r2SCAN+SOC gives the (010) surface of CeSi [Pnma] (3.8 Å film) a net magnetic moment μ of 0.50 μ_B/atom.

r2SCAN+rVV10 predicts that the (101) face of PdCo4Hf5 [#123] (film thickness 9.2 Å) has a net magnetic moment μ of 0.48 μ_B/atom.

r²SCAN predicts that AlCuF6 [#148] has a net magnetic moment μ of 0.25 μ_B/atom.

r2SCAN+rVV10 predicts that a sheet of ReLi2Br6 [#162] (2-layer) (remark: not the ground state) has a net magnetic moment μ of 0.33 μ_B/atom.

PBEsol+SOC predicts that AlZnFe2 [#119] has a net magnetic moment μ of 1.10 μ_B/atom.

r2SCAN+SOC predicts that NpPd3 [P63/mmc] has a net magnetic moment μ of 0.80 μ_B/atom.

PBEsol predicts that VPrO3 [#221] has a net magnetic moment μ of 0.46 μ_B/atom.

LDA gives MgCoSn [P4/nmm] a net magnetic moment μ of 0.00 μ_B/atom.